{"compound": "monoclinic RuY5", "space_group": "C2/m, #12", "method": "r2SCAN, from the Fermi surface", "mean plasma frequency [eV]": 1.85}